Computed values

When La2NiRh4Sn3 in No. 115 is calculated with r2SCAN meta-GGA, the partial DOS of La 5d states at E_F per eV and La atom is 0.58, the partial DOS of La 4f states at E_F per eV and La atom is 0.076, the partial DOS of Ni 3d states at E_F per eV and Ni atom is 1.42, the partial DOS of Rh 4d states at E_F per eV and Rh atom is 0.46, the partial DOS of Sn 5s states at E_F per eV and Sn atom is 0.050 and the partial DOS of Sn 5p states at E_F per eV and Sn atom is 0.35.
When Ag3FePd3O8 in C2/m is calculated with r2SCAN+U, the partial DOS of Ag 4d states at E_F per eV and Ag atom is 0.035, the partial DOS of Fe 3d states at E_F per eV and Fe atom is 0.28, the partial DOS of Pd 4d states at E_F per eV and Pd atom is 0.49 and the partial DOS of O 2p states at E_F per eV and O atom is 0.16.
When Sc3HfZr4 in No. 31 is calculated with r2SCAN meta-GGA, the partial DOS of Sc 3d states at E_F per eV and Sc atom is 0.93, the partial DOS of Hf 5d states at E_F per eV and Hf atom is 0.82 and the partial DOS of Zr 4d states at E_F per eV and Zr atom is 1.00.
When Ti4VRu5 in P4/mmm is calculated with r2SCAN meta-GGA, the partial DOS of Ti 3d states at E_F per eV and Ti atom is 0.22, the partial DOS of V 3d states at E_F per eV and V atom is 1.16 and the partial DOS of Ru 4d states at E_F per eV and Ru atom is 0.18.
When Nb6MoIr in No. 38 is calculated with r2SCAN meta-GGA, the partial DOS of Nb 4d states at E_F per eV and Nb atom is 0.44, the partial DOS of Mo 4d states at E_F per eV and Mo atom is 0.39 and the partial DOS of Ir 5d states at E_F per eV and Ir atom is 0.25.
When LaCu5In7 in Imm2 is calculated with r2SCAN meta-GGA, the partial DOS of La 5d states at E_F per eV and La atom is 0.58, the partial DOS of La 4f states at E_F per eV and La atom is 0.13, the partial DOS of Cu 3d states at E_F per eV and Cu atom is 0.075, the partial DOS of In 5s states at E_F per eV and In atom is 0.081 and the partial DOS of In 5p states at E_F per eV and In atom is 0.24.
When LaRhP in I41md is calculated with r2SCAN meta-GGA, the partial DOS of La 5d states at E_F per eV and La atom is 0.38, the partial DOS of La 4f states at E_F per eV and La atom is 0.067, the partial DOS of Rh 4d states at E_F per eV and Rh atom is 0.53 and the partial DOS of P 3p states at E_F per eV and P atom is 0.38.
When MgCu3Zn3 in No. 176 is calculated with r2SCAN meta-GGA, the partial DOS of Cu 3d states at E_F per eV and Cu atom is 0.075 and the partial DOS of Zn 3d states at E_F per eV and Zn atom is 0.007.
When CuZnIn2 in No. 38 is calculated with r2SCAN meta-GGA, the partial DOS of Cu 3d states at E_F per eV and Cu atom is 0.071, the partial DOS of Zn 3d states at E_F per eV and Zn atom is 0.008, the partial DOS of In 5s states at E_F per eV and In atom is 0.093 and the partial DOS of In 5p states at E_F per eV and In atom is 0.33.
When MnGa2 in No. 123 is calculated with r2SCAN meta-GGA, the partial DOS of Mn 3d states at E_F per eV and Mn atom is 0.98, the partial DOS of Ga 4s states at E_F per eV and Ga atom is 0.012 and the partial DOS of Ga 4p states at E_F per eV and Ga atom is 0.22.
When HoAl3 in No. 166 is calculated with r2SCAN meta-GGA, the partial DOS of Ho 5d states at E_F per eV and Ho atom is 0.40 and the partial DOS of Al 3p states at E_F per eV and Al atom is 0.18.
We ran r2SCAN meta-GGA on Ti3GeCN in No. 164 and found that its partial DOS of Ti 3d states at E_F per eV and Ti atom is 0.55, its partial DOS of Ge 4s states at E_F per eV and Ge atom is 0.012, its partial DOS of Ge 4p states at E_F per eV and Ge atom is 0.15, its partial DOS of C 2p states at E_F per eV and C atom is 0.032 and its partial DOS of N 2p states at E_F per eV and N atom is 0.13.